Simulation summary

According to harmonic transition-state theory on r2SCAN+rVV10//rev-vdW-DF2, the reaction SiH2Cl2* → SiH2Cl* + Cl* on Si/Ti-terminated Ti5Si3(0001) (remark: the same calculation in rev-vdW-DF2 missed its lab check on barriers; run without spin, with rev-vdW-DF2's change with spin added; the program warned about an electronic state; the barrier may be too low, as DFT didn't follow the whole path; it probably has a faster way to split) has a lg(k_fwd/s⁻¹) at 200 °C of 12.0, a lg(k_fwd/s⁻¹) at 300 °C of 12.1, a lg(k_fwd/s⁻¹) at 400 °C of 12.2, a log10 of the reverse rate constant in s⁻¹ at 300 °C, per site at unit coverages of -3.1 and a log10 of the reaction probability per incident gas molecule at 300 °C of 0.0.
At the harmonic transition-state theory on rev-vdW-DF2 level, H atom transfer from adsorbed CHNH to the Si-terminated NbSi2(10-12) surface, leaving HCN* (remark: this method missed its lab check on barriers; the surface itself rearranges) shows a lg(k_fwd/s⁻¹) at 200 °C of 5.0, a lg(k_fwd/s⁻¹) at 300 °C of 6.4, a lg(k_fwd/s⁻¹) at 400 °C of 7.5 and a log10 of the reverse rate constant in s⁻¹ at 300 °C, per site at unit coverages of 2.8.
According to harmonic transition-state theory on r2SCAN+rVV10//rev-vdW-DF2, I2* → 2 I* on Si-terminated tetragonal WSi2(112) (remark: the same calculation in rev-vdW-DF2 missed its lab check on barriers; the saddle is mainly another motion than the bond's breaking) has a lg(k_fwd/s⁻¹) at 200 °C of 11.6, a lg(k_fwd/s⁻¹) at 300 °C of 11.7, a lg(k_fwd/s⁻¹) at 400 °C of 11.8, a log10 of the reverse rate constant in s⁻¹ at 300 °C, per site at unit coverages of -7.6 and a log10 of the reaction probability per incident gas molecule at 300 °C of 0.0.
According to harmonic transition-state theory on r2SCAN+rVV10//rev-vdW-DF2, the reaction CO* → C* + O* on Al/Ni-terminated NiAl(110) precovered with 8.5 CO per nm² (supercell area of 0.94 nm²) (remark: the same calculation in rev-vdW-DF2 missed its lab check on clean surfaces' barriers; the barrier may be too high, as the path starts above the reactants' lowest state; the saddle has no imaginary mode on a rigid slab; the surface itself rearranges; the saddle is mainly another motion than the bond's breaking) has a lg(k_fwd/s⁻¹) at 200 °C of -8.7, a lg(k_fwd/s⁻¹) at 300 °C of -5.2, a lg(k_fwd/s⁻¹) at 400 °C of -2.7 and a log10(sr) at 300 °C, with sr the reactive sticking coefficient without blocking by the layer of -17.8.
According to harmonic transition-state theory on r2SCAN+rVV10//rev-vdW-DF2, the reaction OCHNCHO* → OCHNCO* + H* on Cu(111) (remark: the same calculation in rev-vdW-DF2 missed its lab check on barriers) has a lg(k_fwd/s⁻¹) at 200 °C of -0.1, a lg(k_fwd/s⁻¹) at 300 °C of 2.2, a lg(k_fwd/s⁻¹) at 400 °C of 3.9 and a log10 of the reverse rate constant in s⁻¹ at 300 °C, per site at unit coverages of 8.2.
At the harmonic transition-state theory on r2SCAN+rVV10//rev-vdW-DF2 level, surface decomposition of SiBrI2* to SiBrI* + I* on the Si termination of TiSi2(111) in the C54 phase (remark: the same calculation in rev-vdW-DF2 missed its lab check on barriers) shows a lg(k_fwd/s⁻¹) at 200 °C of 11.6, a lg(k_fwd/s⁻¹) at 300 °C of 11.7, a lg(k_fwd/s⁻¹) at 400 °C of 11.8 and a log10 of the reverse rate constant in s⁻¹ at 300 °C, per site at unit coverages of 9.7.
According to harmonic transition-state theory on rev-vdW-DF2, surface reaction Ru(CH2C(CH)CH2)(CO)3* = Ru(CO)3* + CH2C(CH)CH2* at Ru(10-15) (remark: this method missed its lab check on barriers; the barrier may be too low, as DFT didn't follow the whole path) has a lg(k_fwd/s⁻¹) at 200 °C of 8.8, a lg(k_fwd/s⁻¹) at 300 °C of 9.5, a lg(k_fwd/s⁻¹) at 400 °C of 9.9 and a log10 of the reverse rate constant in s⁻¹ at 300 °C, per site at unit coverages of 4.3.
At the harmonic transition-state theory on rev-vdW-DF2 level, the surface reaction Al(CH3CH(CH2)CH3)3(ads) + Ta(CH3)3Cl2(ads) → Al(CH3CH(CH2)CH3)3Cl(ads) + Ta(CH3)3Cl(ads) on Al-terminated Al3Ta(110) (remark: this method missed its lab check on barriers; an adsorbed state has a lower form, perhaps behind a barrier; a lower minimum lies just before the saddle) shows a 200 °C forward rate constant per site at unit coverages, log10(k/s⁻¹) of 13.0, a 300 °C forward rate constant per site at unit coverages, log10(k/s⁻¹) of 13.1 and a 400 °C forward rate constant per site at unit coverages, log10(k/s⁻¹) of 13.1.
At the harmonic transition-state theory on RPBE//rev-vdW-DF2 level, SiH3Cl* → SiH2Cl* + H* on the Ni/Si-terminated NiSi(010) surface (lattice parameters b < a < c) shows a lg(k_fwd/s⁻¹) at 200 °C of 11.8, a lg(k_fwd/s⁻¹) at 300 °C of 12.1, a lg(k_fwd/s⁻¹) at 400 °C of 12.2, a log10 of the reverse rate constant in s⁻¹ at 300 °C, per site at unit coverages of 7.0 and a log10 of the reaction probability per incident gas molecule at 300 °C of -2.8.
At the harmonic transition-state theory on r2SCAN+rVV10//rev-vdW-DF2 level, the reaction CH3CHO* + O* → CH2CHO* + OH* on the Mo(110) surface (remark: the same calculation in rev-vdW-DF2 missed its lab check on barriers) shows a 200 °C forward rate constant per site at unit coverages, log10(k/s⁻¹) of -1.7, a 300 °C forward rate constant per site at unit coverages, log10(k/s⁻¹) of 0.8, a 400 °C forward rate constant per site at unit coverages, log10(k/s⁻¹) of 2.5 and a log10 of the reverse rate constant in s⁻¹ at 300 °C, per site at unit coverages of 6.5.
According to harmonic transition-state theory on optB88-vdW//rev-vdW-DF2, the reaction RhCp(CO)2* → Rh(CO)2* + (Cp)* on Rh(111) precovered with 5.1 O per nm² (1.57 nm² cell) (remark: the same calculation in rev-vdW-DF2 missed its lab check on clean surfaces' barriers; a lower path may have been missed; DFT didn't follow the whole path; may be too fast, as any rise to the separated fragments isn't counted) has a lg(k_fwd/s⁻¹) at 200 °C of -0.8, a lg(k_fwd/s⁻¹) at 300 °C of 1.7, a lg(k_fwd/s⁻¹) at 400 °C of 3.5 and a log10(sr) at 300 °C, with sr the reactive sticking coefficient without blocking by the layer of 0.0.
According to harmonic transition-state theory on RPBE//rev-vdW-DF2, the reaction CH2NH* → CH2* + NH* on Si-terminated TaSi2(10-12) (remark: the surface itself rearranges) has a lg(k_fwd/s⁻¹) at 200 °C of 3.0, a lg(k_fwd/s⁻¹) at 300 °C of 4.8, a lg(k_fwd/s⁻¹) at 400 °C of 6.1, a log10 of the reverse rate constant in s⁻¹ at 300 °C, per site at unit coverages of -3.5 and a log10 of the reaction probability per incident gas molecule at 300 °C of -3.4.
According to harmonic transition-state theory on optB88-vdW//rev-vdW-DF2, ring cleavage of surface-bound cyclo[CCCH2CH2CH(O)CCHCH2] to give the open-chain species CCHCH2CCCH2CH2CHO* on Ir(211) (remark: the same calculation in rev-vdW-DF2 missed its lab check on barriers) has a lg(k_fwd/s⁻¹) at 200 °C of 4.8, a lg(k_fwd/s⁻¹) at 300 °C of 6.4, a lg(k_fwd/s⁻¹) at 400 °C of 7.5 and a log10 of the reverse rate coefficient in s⁻¹ at 300 °C of 0.0.
According to harmonic transition-state theory on rev-vdW-DF2, the reaction Ru(EtCp)2* → Ru(EtCp)* + (EtCp)* on Ru/Si-terminated CsCl-type RuSi(110) (remark: this method missed its lab check on barriers; the saddle is mainly another motion than the bond's breaking) has a lg(k_fwd/s⁻¹) at 200 °C of -7.7, a lg(k_fwd/s⁻¹) at 300 °C of -4.0, a lg(k_fwd/s⁻¹) at 400 °C of -1.4, a log10 of the reverse rate constant in s⁻¹ at 300 °C, per site at unit coverages of -11.4 and a log10 of the reaction probability per incident gas molecule at 300 °C of -13.9.
At the harmonic transition-state theory on r2SCAN+rVV10//rev-vdW-DF2 level, the reaction Sc(Me-amd)* + H* → Sc* + HMe-amd* on Al/Sc-terminated Al3Sc(111) (HMe-amd: N,N'-dimethylacetamidine, Me-amd: N,N'-dimethylacetamidinate) (remark: the same calculation in rev-vdW-DF2 missed its lab check on barriers; the saddle is only one stage's, and another may be higher; the barrier may be too low, as DFT didn't follow the whole path; DFT didn't follow the whole path) shows a 200 °C forward rate constant per site at unit coverages, log10(k/s⁻¹) of -18.0, a 300 °C forward rate constant per site at unit coverages, log10(k/s⁻¹) of -12.9, a 400 °C forward rate constant per site at unit coverages, log10(k/s⁻¹) of -9.3 and a log10 of the reverse rate constant in s⁻¹ at 300 °C, per site at unit coverages of 5.6.
At the harmonic transition-state theory on rev-vdW-DF2 level, the reaction SiClF* → SiF* + Cl* on Ni-terminated δ-Ni2Si(100) (axes b < a < c) (remark: this method missed its lab check on barriers) shows a lg(k_fwd/s⁻¹) at 200 °C of 11.1, a lg(k_fwd/s⁻¹) at 300 °C of 11.4, a lg(k_fwd/s⁻¹) at 400 °C of 11.6 and a log10 of the reverse rate constant in s⁻¹ at 300 °C, per site at unit coverages of 10.6.
According to harmonic transition-state theory on rev-vdW-DF2, H atom transfer from adsorbed TiHF3 to the Al-terminated Al3Ti(110) surface, leaving TiF3* (remark: this method missed its lab check on barriers) has a lg(k_fwd/s⁻¹) at 200 °C of 5.0, a lg(k_fwd/s⁻¹) at 300 °C of 6.5, a lg(k_fwd/s⁻¹) at 400 °C of 7.6 and a log10 of the reverse rate constant in s⁻¹ at 300 °C, per site at unit coverages of 10.5.
At the harmonic transition-state theory on rev-vdW-DF2 level, HCN* dissociation to CH* and N* on HfN(100) with mixed Hf/N termination (remark: this method missed its lab check on barriers; the program warned about an electronic state; a much lower path may exist) shows a lg(k_fwd/s⁻¹) at 200 °C of -13.7, a lg(k_fwd/s⁻¹) at 300 °C of -9.1, a lg(k_fwd/s⁻¹) at 400 °C of -5.9, a log10 of the reverse rate constant in s⁻¹ at 300 °C, per site at unit coverages of 7.8 and a log10 of the reaction probability per incident gas molecule at 300 °C of -10.2.
According to harmonic transition-state theory on r2SCAN+rVV10//rev-vdW-DF2, the reaction Ti(N(CH3)2)3(Cp)* → Ti(N(CH3)2)2(Cp)* + N(CH3)2* on Al-terminated γ-TiAl(110) (remark: the same calculation in rev-vdW-DF2 missed its lab check on barriers; the energy of spin polarization is rev-vdW-DF2's; the slab's lower magnetic state isn't used) has a lg(k_fwd/s⁻¹) at 200 °C of 3.3, a lg(k_fwd/s⁻¹) at 300 °C of 4.7, a lg(k_fwd/s⁻¹) at 400 °C of 5.7, a log10 of the reverse rate constant in s⁻¹ at 300 °C, per site at unit coverages of -8.2 and a log10 of the reaction probability per incident gas molecule at 300 °C of -6.3.
At the harmonic transition-state theory on rev-vdW-DF2 level, the breakdown of adsorbed Al(N(CH3)2)2Cl into surface-bound Al(N(CH3)2)Cl and N(CH3)2 fragments on the aluminum-terminated (100) face of RuAl (remark: this method missed its lab check on barriers) shows a lg(k_fwd/s⁻¹) at 200 °C of 3.3, a lg(k_fwd/s⁻¹) at 300 °C of 5.1, a lg(k_fwd/s⁻¹) at 400 °C of 6.4, a log10 of the reverse rate constant in s⁻¹ at 300 °C, per site at unit coverages of 11.3 and a log10 of the reaction probability per incident gas molecule at 300 °C of 0.0.
According to harmonic transition-state theory on optB88-vdW//rev-vdW-DF2, the reaction acac* → CH3C(O)CHC(CH2)O* + H* on Si-terminated NiSi2(111) (acac: acetylacetonate) (remark: the same calculation in rev-vdW-DF2 missed its lab check on barriers) has a lg(k_fwd/s⁻¹) at 200 °C of 7.4, a lg(k_fwd/s⁻¹) at 300 °C of 8.2, a lg(k_fwd/s⁻¹) at 400 °C of 8.7 and a log10 of the reverse rate constant in s⁻¹ at 300 °C, per site at unit coverages of 7.8.
At the harmonic transition-state theory on rev-vdW-DF2 level, H atom transfer from adsorbed HCN to the Si-terminated Mo3Si(110) surface, leaving CN* (remark: this method missed its lab check on barriers) shows a lg(k_fwd/s⁻¹) at 200 °C of 4.2, a lg(k_fwd/s⁻¹) at 300 °C of 5.9, a lg(k_fwd/s⁻¹) at 400 °C of 7.1, a log10 of the reverse rate constant in s⁻¹ at 300 °C, per site at unit coverages of 11.1 and a log10 of the reaction probability per incident gas molecule at 300 °C of 0.0.
At the harmonic transition-state theory on RPBE//rev-vdW-DF2 level, the surface reaction AlH(ads) → Al(ads) + H(ads) on Al/Ir-terminated IrAl(110) (remark: an earlier saddle may be higher; only an estimate, as no saddle converged) shows a lg(k_fwd/s⁻¹) at 200 °C of 8.2, a lg(k_fwd/s⁻¹) at 300 °C of 9.1, a lg(k_fwd/s⁻¹) at 400 °C of 9.7 and a log10 of the reverse rate constant in s⁻¹ at 300 °C, per site at unit coverages of 9.0.
At the harmonic transition-state theory on RPBE//rev-vdW-DF2 level, the elementary step *Al(C2H5)2(acac) → *Al(C2H5)2 + *acac on the Al/Rh termination of RhAl(110) (acac: acetylacetonate) (remark: only an estimate, as no saddle converged; the reactant is unbound in this method, so this means little) shows a lg(k_fwd/s⁻¹) at 200 °C of 3.0, a lg(k_fwd/s⁻¹) at 300 °C of 5.0 and a lg(k_fwd/s⁻¹) at 400 °C of 6.5.